Computed values

## MnPd4Cu4(110) surface [I4/mmm, no. 139], 11.1-Å-thick slab
HISS results
remark: doubtful: it includes the strain energy of another functional's geometry
surface energy σ: 1.38 J/m²